DFT results

r2SCAN run on an O vacancy with 2 N in place of 2 O beside it near the interface of orthorhombic HfO2(100) on amorphous SiO2, 0.3 Å into the orthorhombic HfO2 from interface 1 (remark: one site in one model; one charge is only metastable; a lower electronic state wasn't relaxed; includes a wider rearrangement of the stack; the same calculation in HSE06 missed its lab check) finished: defect charge transition energy (+4/+3) above the valence band edge of orthorhombic HfO2 = -0.15 eV